First-principles data

Q: What does r2SCAN give for the Σ11 (332)[1-10] symmetric tilt grain boundary in rock-salt HfN (remark: not checked against measurements)?
A: The work of cleaving the perfect crystal on the boundary's planes is 4.92 J/m².

Q: What does harmonic transition-state theory on rev-vdW-DF2 give for the reaction HI* → H* + I* on Ru(0001) precovered with 1.3 dmbd per nm² (1.59 nm² cell, dmbd: 2,3-dimethylbutadiene) (remark: this method missed its lab check on clean surfaces' barriers; any barrier to entering the layer is left out)?
A: The log10 of the reaction probability per collision from the gas (300 °C, if the layer doesn't block it) is 0.0.

Task: estimate the binary-encounter-Bethe (BEB) theory on G0W0 levels//ωB97X-D3(BJ) result for gaseous MoCl5(OMe2) (name: pentachloro(dimethyl ether)molybdenum) (remark: not checked against measurements).
Answer: total electron-impact ionization cross section at 10 eV 0.0527 Å², total electron-impact ionization cross section at 12 eV 0.950 Å², total electron-impact ionization cross section at 15 eV 4.70 Å², total electron-impact ionization cross section at 20 eV 11.9 Å², total electron-impact ionization cross section at 30 eV 21.7 Å² and total electron-impact ionization cross section at 50 eV 29.2 Å²

Task: estimate the PBEsol result for the band of the rock of CH3 bonded to Ga (mixed with the motion of the slab's own bonds; 4 modes per cell) at the reacting site after the step O-SiMe3* + GaMe3 → O-GaMe2* + SiMe4 (earlier: SiMe3(NMe2) binds at O-H and loses NMe2 as HNMe2) on α-cristobalite SiO2(101) slab bearing 4.9 single silanols (≡Si-OH) per square nanometer of surface (1.6 nm² cell) (remark: not checked against measurements; the product may have lower forms; less sure, as it couples to atoms that were held).
Answer: infrared intensity (per cell, field normal to the surface) 58 km/mol

Q: What does PBEsol give for a 3-atom Sb cluster on θ-TaN(0001), with a full layer of NH in the places of the next N (lowest form found, unreacted with the surface) (remark: the same calculation in r2SCAN+rVV10 missed its lab check; an idealized termination)?
A: The binding energy per atom against isolated adatoms (positive if bound) is 1.32 eV, the energy to detach one atom as an isolated adatom is 1.97 eV and the binding energy per atom against free atoms (positive if bound) is 2.24 eV.

Task: estimate the r2SCAN+rVV10//rev-vdW-DF2 result for the reaction Si2Cl6* → 2 SiCl3* on Si-terminated CoSi2(111) precovered with 1.3 iPr-amd per nm² (1.49 nm² cell, iPr-amd: N,N'-diisopropylacetamidinate) (remark: the same calculation in rev-vdW-DF2 missed its lab check on clean surfaces' barriers; only an estimate, as no saddle converged).
Answer: activation barrier from the adsorbed reactant 2.21 eV and energy of the transition state relative to the gas-phase reactant 1.66 eV

Q: What does r2SCAN give for the nearest metal to an H on metal at an O vacancy holding one H (charge +1) in amorphous In-Ga-Zn oxide (In:Ga:Zn = 5:1:6) (remark: such values missed their lab check, which had only other elements; a learned potential made the glass; some sites include a lasting rearrangement of the glass)?
A: The size of the quadrupole coupling C_Q of ¹¹⁵In (mean over 7 sites where that is In) is 280 MHz, the size of the quadrupole coupling C_Q of ¹¹⁵In (lowest of 7 sites where that is In) is 140 MHz, the size of the quadrupole coupling C_Q of ¹¹⁵In (highest of 7 sites where that is In) is 430 MHz and the scatter (1σ) of the size of the quadrupole coupling C_Q of ¹¹⁵In (over 7 sites where that is In) is 102 MHz.

Q: What does r2SCAN give for amorphous Ni55W45 (remark: not checked against measurements; a learned potential made the glass)?
A: The density is 14.75 g/cm³ and the rough bulk modulus is 280 GPa.

Task: estimate the HSE06 (relaxed in HSE06) result for O_i in a-Ga-Zn-O (Ga:Zn = 5:1) (at a site where it rests at charge 0 as a peroxide ion, with O bonded to Ga at 1.89 Å, and O bonded to Ga at 1.93 Å, Ga at 1.96 Å) (remark: a learned potential made the glass; not checked against measurements, and a related check on crystals missed; the RPA puts such levels lower in energy; one site in one model).
Answer: transition level below conduction band (0/-2) 1.48 eV

Task: estimate the r2SCAN result for V_O defect in the interface region of a-HfO2 on a-Al2O3 (0.9 Å into the amorphous Al2O3 from interface 1, at a site bonded to 2 Al + 1 Hf) (remark: one site in one model; a lower structure may be missing; the same calculation in HSE06 missed its lab check).
Answer: transition level above valence band of amorphous HfO2 (+2/0) 2.88 eV

Q: What does LC-ωPBE-D3(BJ)/SMD//B3LYP-D4 give for the Si–N bond-breaking reaction between H3PO4 and SiF3-NHSiF3 (silicon nitride in the cluster approximation) under aqueous conditions (3 further explicit waters, etchant at 1 mol/L, associative path) (remark: this method missed its lab check; the change with temperature is unreliable; ωB97M-V's Si-N barriers are far below those from measured etch rates)?
A: The log10 of the Eyring rate per bond in s⁻¹ (80 °C, 1 mol/L of etchant) is 6.6 and the log10 of the Eyring rate per bond in s⁻¹ (160 °C, 1 mol/L of etchant) is 6.0.

Q: What does HSE06 give for Sb at the Hf position (Sb_{Hf}) in ordered Hf0.5Zr0.5O2 [Pc] (net spin 1 μB at charge -2 and 0 μB at charge -3, in a metastable form at charge -3) (remark: one charge is never the lowest (negative U); the same atoms are lower as another defect; from an extrapolated curve; such barriers missed their lab check, and real ones can be far lower)?
A: The Marcus capture barrier (electron capture at charge -2) is 0.08 eV.

Q: What does r2SCAN on HSE06 geometries give for Ru on Al's site in wurtzite AlN [P63mc] (charge +2, spin 1/2, about Cs symmetry, nucleus: Al with 4 N at 1.86 to 1.96 Å, 3.18 Å from the atom with the most spin, mean of 2 alike)?
A: The quadrupole coupling eQVzz/h of ²⁷Al is 8.06 MHz and the net spin on the atom (in its Voronoi cell) is 0.009 electrons.

Q: What does rev-vdW-DF2 give for an antiparallel bilayer of WSi2N4 sliding from AbBcBbA BaAcAaB to AbBcBbA CbBaBbC stacking (sites lettered from the bottom, anions in capitals) (remark: not checked against measurements)?
A: The peak interlayer shear stress (out of AbBcBbA BaAcAaB stacking) is 1118 MPa.

Q: What does PBE0-D3(BJ)//ωB97X-D3(BJ) give for the gas-phase dissociative ionization e⁻ + CrO2(OH)(OtBu) → CrO(OH)(OtBu) + O⁺ + 2 e⁻ (remark: not checked against measurements; the double hybrid and the other functionals disagree)?
A: The thermochemical threshold energy at 0 K is 17.92 eV.

Task: estimate the r2SCAN result for F diffusion along the Σ3 (112)[1-10] symmetric tilt grain boundary in fcc Al (remark: this method missed its lab check).
Answer: segregation energy from its most stable site in bulk Al (negative if bound) -0.55 eV

Task: estimate the r2SCAN result for thulium-doped ZrO2, antipolar orthorhombic phase (Pbca), 6.25% of cation sites doped, 1.56% of oxygen sites vacant as compensation (stress-free, one quasi-random Zr30Tm2O63 cell) (remark: not checked against measurements; 4f levels left out).
Answer: calculated band gap (counting any defect levels) 3.89 eV

Q: What does r2SCAN+rVV10 give for (Zn, W) co-doped monoclinic ZrO2 (P21/c) with 6.25% Zn and 6.25% W on the cation sites (stress-free, one quasi-random Zr28Zn2W2O64 cell)?
A: The mean Bader charge of Zn is 1.41 e, the mean Bader charge of Zr is 2.68 e, the mean Bader charge of W is 3.14 e and the mean Bader charge of O is -1.31 e.

Q: What does r2SCAN give for C on P's site at the P core of the 30° Shockley partial in cubic indium(III) phosphide (InP) [F-43m] (Burgers vector 1/6⟨112⟩, line along ⟨110⟩, glide plane (111), core structure: glide set, with its core atoms paired along the line, one defect per 16.7 Å of line)?
A: The distance from C to its nearest atom (at the core, charge -1) is 2.18 Å, the Löwdin charge of C (at the core, charge -1) is -0.85 e, the distance of its best site from the core's centre (charge -1) is 4.0 Å and the excess Voronoi volume of its best site in the clean core (charge -1) is -5.0 %.

Task: estimate the LDA on r2SCAN+rVV10 geometries result for a free-standing (-111) film of 6 cation layers cut from monoclinic (P21/c) ZrO2 (bare, doped with 1 Ca for Zr and 1 O vacancy per 44 Å² cell, dopants in the second cation layer) (remark: not checked against measurements; includes a move of the O vacancy to the surface).
Answer: solution energy (taking up rock-salt CaO and giving off monoclinic ZrO2) 0.357 eV per Ca and change on doping in the vacuum-level step (face near the dopants minus far face) -0.63 eV

Task: estimate the r2SCAN result for the complex formed by a Si vacancy and a Cl interstitial defect (V_{Si}–Cl_{i}) in rhombohedral calcium disilicide (CaSi2) [R-3m] (vacancy on the 6c Si site whose nearest neighbor is Si at 2.38 Å).
Answer: relaxation volume (192-site supercell) 16.2 Å³, distance from the defect atom to the nearest Ca atom 2.49 Å, distance from the Cl defect atom to the center of the vacant site 1.70 Å and Bader charge of the Cl defect atom -0.83 e

Q: What does PBEsol give for polar Pca2₁ Hf0.5Zr0.5O2 containing Ho on 12.5% of cation sites together with compensating O-site vacancies on 3.12% of O sites (stress-free, one quasi-random Hf14Zr14Ho4O62 cell, single domain, axis 1 the long one and 3 along the polarization as counted from fluorite) (remark: not checked against measurements; functionals disagree widely)?
A: The piezoelectric constant d33 is -1.2 pm/V and the piezoelectric constant d33,f of a clamped film (along c) is -1.52 pm/V.

Task: estimate the DD-PBE0 on HSE06 geometries result for the complex formed by a Si vacancy and an O vacancy (V_{Si}–V_{O}) in tetragonal zirconium orthosilicate (ZrSiO4) [I41/amd] (charge -3, spin 1/2, about Cs symmetry, nucleus: O with 1 Si at 1.63 Å and 2 Zr at 2.16 to 2.23 Å, 2.23 Å from the atom with the most spin).
Answer: isotropic ¹⁷O hyperfine coupling a -5.37 MHz, axial ¹⁷O hyperfine coupling b (A∥ = a + 2b) -0.34 MHz, quadrupole coupling eQVzz/h of ¹⁷O -2.94 MHz and net spin on the atom (in its Voronoi cell) 0.007 electrons

Task: estimate the PBEsol + harmonic transition-state theory on rescaled r2SCAN geometries and vibrations result for P_{i} diffusion in cubic trinickel silicide (Ni3Si) [Pm-3m] (on the way P takes a site of Ni and pushes that atom out, under 1 bar of P2, as if the solution stayed dilute and no compound formed) (remark: not checked against measurements; the small cell strains the interstitial, raising its energy; the small cell strains the saddle, raising its energy; one saddle of the network is mostly a move of host atoms, with an assumed prefactor; one hop wasn't confirmed by a DFT saddle, so a barrier may be higher).
Answer: log10 of the permeability in atoms/(m s) (100 °C) -12.3, log10 of the permeability in atoms/(m s) (400 °C) 0.9 and log10 of the permeability in atoms/(m s) (800 °C) 7.2

Task: estimate the rev-vdW-DF2 result for Zn(C2H5)2 adsorbed on the Mo(110) surface precovered with 5.3 × 10^14 Br atoms/cm² (1.12 nm² cell) (remark: this method missed its lab check on clean surfaces; the layer rearranges into a higher form than its reference, and a lower one may exist; an adsorbed state may be short-lived; it may split as it lands).
Answer: change in adsorption energy from the clean surface (positive if weaker) 0.53 eV

Task: estimate the r2SCAN+rVV10//rev-vdW-DF2 result for the reaction SiClI* → SiI* + Cl* on Si-terminated HfSi(210) (axes b < c < a) (remark: the same calculation in rev-vdW-DF2 missed its lab check).
Answer: activation barrier from the adsorbed reactant 0.16 eV

Q: What does BEEF-vdW + harmonic transition-state theory on rescaled rev-vdW-DF2 geometries and vibrations give for F migration toward the Si-terminated (021) face of ZrSi2 from below (axes c < a < b, the most weakly bound atom of an adsorbed layer of 9.8 F atoms/nm² (6 per cell), with the others left on the surface, from its most stable site up to 2.58 Å deep to that on the surface) (remark: not checked against measurements; metastable, as a structure with a displaced host atom lies lower; a whole plane shifted sideways, so it may depend on the slab's size; a lower minimum on the inner side makes the barrier from there higher; the saddle leads to a state with another adatom moved)?
A: The log10 of the rate constant in s⁻¹ (200 °C) is -0.1, the log10 of the rate constant in s⁻¹ (300 °C) is 2.2 and the log10 of the rate constant in s⁻¹ (400 °C) is 3.7.

Task: estimate the r2SCAN+rVV10 result for the band of the rock of CH3 bonded to C (the 2nd highest in wavenumber of 5 such; 4 modes per cell) at the reacting site after the step Si-H* + Mo(NtBu)2(NMe2)2 → Si-Mo(NtBu)2(NMe2)* + HNMe2 on dimerized Si(100) slab (2×1 reconstruction, one terminal H per dimer atom) (1.2 nm² cell) (remark: the product may have lower forms).
Answer: harmonic wavenumber of the band's lowest mode 1036 cm-1 and harmonic wavenumber of the band's highest mode 1042 cm-1

Q: What does r2SCAN give for an O atom (bonded to 2 In and 1 Ga; 2.58 Å from the defect) at interstitial H (charge -1; as H on metal; nearest metals Ga at 1.7 Å, In at 2.3 Å, Ga at 2.9 Å, Ga at 3.2 Å and In at 3.3 Å) in amorphous indium gallium oxide with an atomic In:Ga ratio of 3:1 (remark: not checked against measurements; a learned potential made the glass; usually not the lowest form at this charge; without the cell's charged background, about 0.2 eV higher per unit of positive charge; with the core hole its sign may differ)?
A: The initial-state O 1s binding-energy shift (relative to its element's mean in the defect-free film) is -0.57 eV and the initial-state O 1s binding-energy shift (relative to the same atom without the defect) is -0.14 eV.

Task: estimate the r2SCAN+rVV10 result for hydroxylated m-ZrO2 (001) surface, bridging OH density 7.5 nm⁻², following replacement of 3.7 OH nm⁻² by F (1.07 nm² cell) (remark: from a provisional projection).
Answer: mean F-Zr ICOHP (added F bonded to 2 Zr) -3.49 eV and mean F-Zr bond order ICOBI (added F bonded to 2 Zr) 0.38

Q: What does r2SCAN+rVV10 give for one CO2 molecule in amorphous GeSe2 (at one cell's lowest site, centred 1.73 Å from the nearest atom of the undisturbed glass, closest contact O to Se 3.04 Å, at rest) (remark: a learned potential made the glass; counted from a lower form of the glass)?
A: The Bader charge of the molecule is -0.06 e, the longest bond length in the molecule is 1.172 Å, the largest displacement of an atom of the glass is 1.88 Å and the strain energy of the glass is 0.02 eV.

Task: estimate the binary-encounter-Bethe (BEB) theory on Hartree-Fock orbitals with an ωB97M-V threshold result for gaseous SnMeCl2 (name: dichloro(methyl)tin) (remark: this method missed its lab check).
Answer: peak total electron-impact ionization cross section 12.9 Å²